Calculations on Sc6Mg3O in R-3m with r2SCAN meta-GGA yield a mean Bader basin volume V_Bader of Sc of 22.0 Å³, a mean Bader basin volume V_Bader of Mg of 20.0 Å³ and a mean Bader basin volume V_Bader of O of 12.7 Å³.

With r2SCAN meta-GGA, we obtain for intermetallic LuAgPb in P-62m a Lu 5d partial density of states at the Fermi level per eV per Lu atom of 0.25, a Lu 4f partial density of states at the Fermi level per eV per Lu atom of 0.00, an Ag 4d partial density of states at the Fermi level per eV per Ag atom of 0.013, a Pb 6s partial density of states at the Fermi level per eV per Pb atom of 0.002 and a Pb 6p partial density of states at the Fermi level per eV per Pb atom of 0.075.

Calculations on K2AcSbTe4 in P2/m with r²SCAN+rVV10 shifted to the HSE06 gap yield a n_∞ of 2.91, a high-frequency dielectric constant of 8.49, a n at 589 nm of 3.78, a long-wavelength Δn of 0.350, an optical birefringence at 589 nm of 0.990 and an energy at which direct absorption first reaches 1 per micrometre of 2.02 eV.

Calculations on LiNi2O4 in Imma with r²SCAN + SOC yield a spin part of the magnetisation of 0.18 T.